Computed values

With hybrid DFT (HSE06), we obtain for interstitial gallium (Gaᵢ) diffusion in MgO (Fm3̄m) (path: the lowest for long-range travel, charge +1) (remark: not checked against measurements) a migration barrier of 1.32 eV.
Calculations on a-InGaZnO₄ (cooled at 270 K/ps) with interstitial H (charge -1, with H bonded to Ga at 1.59 Å, Ga at 2.11 Å, and 2.45 Å from the nearest O) with DFT (r2SCAN) (remark: a learned potential made the glass; this method's wavenumbers just missed their lab check) yield a highest harmonic wavenumber of H of 1850 cm-1 and a Bader charge of H of -0.47 e.
With ωB97M-V//ωB97X-D3(BJ), we obtain for gaseous SnCl3I (name: trichloroiodotin) a Sn 5s share of the extra electron's orbital in the relaxed anion of 32 %, a I 5p share of the extra electron's orbital in the relaxed anion of 29 %, a Cl 3p share of the extra electron's orbital in the relaxed anion of 26 %, a Sn 5p share of the extra electron's orbital in the relaxed anion of 8 % and a root-mean-square radius of the extra electron's orbital in the relaxed anion of 2.5 Å.
Calculations on the gas-phase reaction NbH5 + NH3 → NbH4(NH2) + H2 with transition-state theory on CCSD(T)//ωB97M-V (remark: not checked against measurements; the reactants first form a complex; the barrier from the reactants' complex may be much higher; at the collision or kT/h limit) yield a log10 of the rate per molecule in s⁻¹ under 100 Pa of the co-reactant (200 °C) of 7.0.
Calculations on the reaction AlHI2* → AlI2* + H* on Al/Ir-terminated IrAl(110) with harmonic transition-state theory on r2SCAN+rVV10//rev-vdW-DF2 (remark: the same calculation in rev-vdW-DF2 missed its lab check on barriers; a bond is so stretched that an adsorbate may be little more than its pieces) yield a log10 of the forward rate constant in s⁻¹ (200 °C) of 11.5, a log10 of the forward rate constant in s⁻¹ (300 °C) of 11.8 and a log10 of the forward rate constant in s⁻¹ (400 °C) of 12.0.
Calculations on In₄Rb (I4/mmm) (r2SCAN structure) with r2SCAN + Boltzmann transport with a constant mean free path (remark: this method missed its lab check; the bands' parts of the mean Hall coefficient nearly cancel, so unequal scattering could change even its sign; so anisotropic that a polycrystal's value can lie far from the mean) yield an apparent carrier density from the size of the mean Hall coefficient at 295 K of 2.64 ×10²² cm⁻³ and a Hall mobility at 295 K per nm of mean free path of 1.06 cm²/(V s).
With r2SCAN+rVV10, we obtain for an unsupported 8-cation-layer ZrO₂ (011) slab cleaved from the monoclinic P21/c phase (with 3 NH3 taken up on each face per 38 Å² cell) (remark: not checked against measurements) a spacing between cation layers 1 and 2 (counted from the surface, mean of both faces) of 1.507 Å, a spacing between cation layers 2 and 3 (counted from the surface, mean of both faces) of 2.158 Å, a spacing between cation layers 3 and 4 (counted from the surface, mean of both faces) of 1.554 Å and a spacing between cation layers 4 and 5 (counted from the surface, mean of both faces) of 2.156 Å.
With RPBE//r2SCAN+rVV10, we obtain for the reaction OH(surface) + 1/2 Cl2(g) → Cl(surface) + 1/2 O2(g) + 1/2 H2(g) on hydroxylated bixbyite In2O3(111), with 3.4 bridging OH per nm², after replacing 2.3 OH per nm² by Cl (1.78 nm² cell) (remark: not checked against measurements) a mean reaction energy (from zero up to this coverage) of 0.72 eV.
With rev-vdW-DF2, we obtain for the Ir(C₂H₄)₂(acac)/Ir(211) adsorption system (acac: acetylacetonate) (remark: this method missed its lab check on binding energies) a harmonic free energy of adsorption at 10 Pa (200 °C) of -1.68 eV, a harmonic free energy of adsorption at 10 Pa (300 °C) of -1.34 eV and a harmonic free energy of adsorption at 10 Pa (400 °C) of -1.01 eV.
Calculations on LaZn₂ (Imma) (r2SCAN structure, axes a < c < b) with LAK yield a ballistic conductance per area (across the (111) plane) of 0.538 ×10¹⁵ S/m².
Calculations on a Cl atom (bonded to Si of the surface) of reacted ZrCl4 (split into Cl3Zr (on O) and Cl (on Si)) on dried amorphous SiO2, with strained, exposed Si and 1.4 free OH per nm² (coverage 0.69 per nm²) with r2SCAN on r2SCAN+rVV10 geometries (remark: one small patch, and a learned potential made the glass; the surface is metastable, as it has a lower form; other products may be lower) yield a Bader charge of Cl (ground state) of -0.76 e, a Bader charge of Cl (with the core hole, counting its charge) of 0.05 e and an adsorbate's gain of Bader electrons with the core hole (which overstates the charge transfer) of 0.17.
With r2SCAN+rVV10, we obtain for the W(110)/w-AlN(0001)/W(110) capacitor in short circuit (8 cation planes thick, bcc W strained to fit the film, abrupt single-domain model) (remark: this method missed its lab check; includes any change in the interface's bonding) a change in the electron barrier on polarization switching (pointing away from the electrode minus toward it) of -0.86 eV, a change in the electron barrier on polarization switching (pointing away from the electrode minus toward it, scaled to a thick film) of -0.83 eV and an effective screening length of -0.027 Å.